First-principles data

HISS run on HgBeGeSe4 (I-4) (remark: without LO-TO splitting) finished: highest Γ-point phonon frequency = 497 1/cm